formula, system, theory, remark, result
"hydroxylated ZrO2(-111) in the monoclinic phase, with 4.5 bridging OH/nm²", "reaction O-H* + HfCp(OMe)3 → O-Hf(C5H5)(OMe)2* + MeOH (HfCp(OMe)3 = (cyclopentadienyl)trimethoxohafnium), 1.33 nm² cell", rev-vdW-DF2//r²SCAN+rVV10, r2SCAN+rVV10 missed its lab check on barriers; a lower path may exist, transition-state energy (relative to the separated reactants) -1.96 eV
3R-MoS2, "aluminum interstitial, in the growth that favours it most, with chemical potentials relative to the elements of -1.21 eV for Al", r²SCAN+rVV10 with HSE06 band edges, a lower state may be missing; an unsure finite-size correction; not checked against measurements, formation energy with Fermi level at valence band top (charge +3) 1.04 eV
clean (110) surface of RuAl, "surface Ru atom (bonded to 6 Al and 4 Ru, and to Cl and Al of the adsorbate; 0.1 Å above the adsorbate-free surface's top heavy atom) beside reacted AlCl3 (split into AlCl2 (on Ru) and Cl (on Al and Ru)), coverage 1.00 per nm²", r²SCAN ΔSCF on r²SCAN+rVV10 geometries, "its lab check passed, but had no case like this; its calibration, in a metal, may not carry over; other products may be lower", "core-level Ru 3d5/2 binding energy (from the Fermi level, calibrated to one measured line) 278.79 eV"
Fe diffusion along the Σ5 (310)[001] symmetric tilt grain boundary in fcc Cu, -, GGA-PBEsol, the same calculation in r2SCAN missed its lab check, "activation energy including any defect formation (along [001]) 0.84 eV; activation energy including any defect formation (along [1-30]) 1.21 eV; activation energy in the easiest direction minus the bulk's -1.33 eV; activation energy in the easiest direction minus the bulk's, plus the segregation energy -1.44 eV"
methylated amorphous SiO2 with 2.8 × 10¹⁴ Si-CH3/cm² and 1.4 × 10¹⁴ OH/cm² (SiOCH model), "reaction O-[C3H9Si]* + MoCl5 → O-MoCl4* + [C3H9Si]Cl at a full inhibitor layer of (dimethylamino)trimethylsilane (bound by SiMe3(NMe2) + H* → SiC3H9* + C2H7N; 0.7 per nm²), 1.45 nm² cell", HSE06-D3(BJ)//r²SCAN+rVV10, not checked against measurements; one patch of a glass that a learned potential made; the slab may have a lower form, transition-state energy (relative to the separated reactants) 1.35 eV; activation barrier (from the adsorbed state) 2.10 eV; reaction energy (from the separated reactants to the adsorbed products) -0.80 eV; reaction energy (from the separated reactants to the separated products) -0.22 eV
regular Al-O bonding site near the all-amorphous interface of Al2O3 on In3GaZn2O8, "0.0 Å into the amorphous Al2O3 from interface 1, total charge 0, reaction: among the atoms of Al-O + H2, a step that breaks In-O, In-O, Zn-O, O-Al, O-Al, Al-O and H-H and forms Ga-H, Ga-O, In-H, Zn-O, Zn-O, O-Al, O-H and Al-O", HSE06 hybrid DFT, "one path at one site in one model; a more direct path may be much lower; may include a change elsewhere in the stack; more than one step, with one saddle converged; not checked against measurements", energy of the transition state relative to the neutral site alone and H2 in the gas 3.22 eV
180°-twisted heterobilayer of SnSe2 atop HfSe2 with the stacking sequence AbC BaC, "sites lettered from the bottom, anions in capitals, strained to a common lattice", DFT-LDA, not checked against measurements, valence band maximum relative to the vacuum above -5.776 eV; conduction band minimum relative to the vacuum above -5.452 eV
H2 adsorbed on Ru(0001) precovered with 1.3 dmpd per nm², "1.59 nm² cell, dmpd: 2,4-dimethylpentadienyl", optB88-vdW//rev-vdW-DF2, the same calculation in rev-vdW-DF2 missed its lab check on clean surfaces; it may split as it lands; the clean surface's cell may differ in width, change in adsorption energy from the clean surface (positive if weaker) -0.03 eV